Task: estimate the r²SCAN with the RPA's correction result for a neutral missing platinum atom (VPt) in rhombohedral PtRh [R$\bar{3}$m].
Answer: RPA-corrected platinum vacancy formation energy 1.34 eV